Calculated properties

Crystal & Case & Functional & ZPVE [eV] \\
\hline
gaseous TiCl3(hfac)⁺ & doublet, cation of: trichloro(hexafluoroacetylacetonato)titanium & ωB97X-D3(BJ) & 1.976 \\